DFT results

[r²SCAN+rVV10] initially bare NiAl(110), after adsorbing 17.3 H per nm², reaction 1/2 H2(g) → H(surface), 0.92 nm² cell (remark: this method missed its lab check): mean reaction energy (from zero up to this coverage) = -0.23 eV, mean reaction energy (from 13.0 per nm² up to this coverage) = -0.07 eV
[r²SCAN+rVV10] (1,5-cyclooctadiene)(ethylcyclopentadienyl)iridium adsorbed on bare Ir(111), not dissociated, surface concentration 0.63E14 cm-2: shortest bond from adsorbate H to surface Ir = 2.08 Å, largest change in C-H bond length on adsorption = 0.044 Å, largest change in Ir-C bond length on adsorption = 0.023 Å
[HSE06] Si₂N₂O/Si(001) interface with a nearby oxygen vacancy, 0.1 Å into the Si from interface 2, at a site bonded to 2 Si, Fermi level at the VBM of Si, against O2 molecules (remark: one site in one model; not checked against measurements): formation energy (charge 0) = 5.20 eV
[scalar-relativistic r²SCAN] an isolated pair of neutral Na and K atoms, lowest electronic state found, classical scattering by the repulsive part of the potential, Na striking K at rest, by laboratory energy (remark: not checked against measurements): nuclear stopping cross section (at 159 eV) = 217 eV Å², nuclear stopping cross section (at 476 eV) = 330 eV Å², nuclear stopping cross section (at 1588 eV) = 505 eV Å², nuclear stopping cross section (at 4764 eV) = 616 eV Å²
[r²SCAN with HSE06 band edges] anatase titanium dioxide (I4₁/amd), point defect P_O (remark: a charge may not be stable; a further charge may be stable; this method missed its lab check): lowest stable charge = -1 e
[ωB97M-V/SMD//B3LYP-D4 with 12 explicit outer waters and a learned potential's vibrations] aqueous conversion of [Ag(NO3)(H2O)3] (tetrahedral, singlet, ligand bound by 1 O) to [Ag(NO3)(H2O)2] (T-shaped, singlet, ligand bound by 1 O), balanced by liquid water; ligand, in any protonation state: nitrate (remark: not checked against measurements; unsure by about 10 kJ/mol): standard Gibbs energy change at 25 °C = 22.0 kJ/mol
[ωB97M-V/SMD//B3LYP-D4 with no outer waters] aqueous [Co(SO₄)(H₂O)₅] complex, octahedral, quartet, ligand bound by 1 sulfuryl O; ligand, in any protonation state: sulfate: HOMO energy = -9.818 eV, LUMO energy (may be a diffuse state) = 0.508 eV, continuum solvation energy = -350.1 kJ/mol, dipole moment = 28.43 D
[ωB97M-V//ωB97X-D3(BJ)] gaseous Mo(vinyl)F4, name: tetrafluoro(vinyl)molybdenum (remark: not checked against measurements): adiabatic electron affinity = 2.89 eV
[CCSD(T)//PBE0-D3(BJ)] gas-phase reaction CuCl(PMe3) → CuCl + PMe3: bond dissociation enthalpy at 298 K = 234.2 kJ/mol
[LDA on r²SCAN+rVV10 geometries] La in place of Ga at the 180° domain wall on (21-30) in wurtzite GaN, an IDB* with a kink every 2½ cells, whose step moves those kinks, charge 0, one defect per 87 Å² of wall (remark: not checked against measurements): barrier for the wall to step through the defect (easier direction) = 0.802 eV, barrier for the wall to step through the defect (harder direction) = 0.825 eV, highest overall climb for the wall to pass the defect (easier direction) = 1.351 eV, highest overall climb for the wall to pass the defect (harder direction) = 1.468 eV, barrier for the same area of wall without the defect = 1.146 eV
[r2SCAN] a-InGaZnO₄ (cooling rate 270 K/ps), O atom (bonded to 2 In, 1 Ga and 1 Zn at 1.86 to 2.42 Å), pristine, quenched model 7 (remark: such values missed their lab check; a learned potential made the glass): quadrupole coupling C_Q of ¹⁷O = 3.50 MHz, field-gradient asymmetry η = 0.38
[optB88-vdW//r²SCAN+rVV10] Co (0001), bare, reaction HfCl4 → HfCl3* + Cl* at a full inhibitor layer of acetic acid (bound by AcOH → C2H3O2* + ½ H2; 6.8 per nm²), slab cell with a surface area of 1.47 nm² (remark: not checked against measurements; from a constrained structure, not a true saddle; the inhibitors move aside, over an unknown barrier; the top may be a constrained point on the way into the layer): transition-state energy (relative to the separated reactants) = -0.47 eV, shift of the transition-state energy by the inhibitor (inhibited less uninhibited surface, each at its best site) = 1.29 eV